Calculated properties

| formula | functional | remark | lg(k_fwd/s⁻¹) at 200 °C | lg(k_fwd/s⁻¹) at 300 °C | lg(k_fwd/s⁻¹) at 400 °C | 300 °C reverse rate constant per site at unit coverages, log10(k/s⁻¹) |
|---|---|---|---|---|---|---|
| CH2CHCH(a) → CH2CH(a) + CH(a), TiN(100), N/Ti termination | harmonic transition-state theory on optB88-vdW//rev-vdW-DF2 | the same calculation in rev-vdW-DF2 missed its lab check on barriers | -6.1 | -2.8 | -0.5 | 7.0 |